Simulation summary

Within r²SCAN, BaCdZnP2 (P3m1) is found to have a formation energy of -0.74 eV per atom.
Within HSE, CeHfO4 (P-4m2) is found to have a formation energy of -3.46 eV per atom.
Within r²SCAN, ScMgCuTl2Te4 (R3m) is found to have a formation energy of -0.76 eV per atom.
Within GGA-PBEsol, Be2Au2Y (P4/nmm) is found to have a formation energy of -0.51 eV per atom.